Crystal, Space group, Method, Remark, Formation energy [eV per atom]
In5Cu6Ag, P3m1, MACE-MPA-0 (machine-learned potential), -, 0.19
yttrium scandate, I4/mcm, DFT (PBE), doubtful: it includes the strain energy of another functional's geometry, -3.36
PbCd5S2Se4, Cm, r2SCAN+rVV10, doubtful: it includes the strain energy of another functional's geometry, -0.67
ordered K0.5Li0.5TaO3, R3m, DFT (PBE), -, -2.28